First-principles data

When Rb2SbSnH [No. 11] is calculated with HSE06, the volume is 35.6 Å³ per atom.